DFT results

At the rev-vdW-DF2 level, trigonal Sc2S (P-3m1) shows a formation energy of -1.3 eV per atom.

At the DFT (r2SCAN) level, orthorhombic NbTa2Pt2Al4 (C222) (at a pressure of 4 GPa) shows a lattice constant a of 4.821 Å, a lattice constant b of 8.673 Å, a lattice constant c of 6.858 Å, a density of 11.04 g/cm³, a mean distance to the nearest neighbour of 2.661 Å and a mean distance from the Ta site to its 10 nearest neighbours of 2.779 Å.